Computed values

La₄FeCuCo₂Ge₈ (Cm), -4.5% (001) biaxial strain | MS-B86bl | density of states within about 0.4 eV of the Fermi level 0.499 states/eV per atom
FeCo₂PtNi₄ (Pmmm) | HSE06 | density of states within about 0.2 eV of the Fermi level 0.247 states/eV per atom | spin polarisation near the Fermi level -40.03 % | largest spin moment on one atom 3.398 μB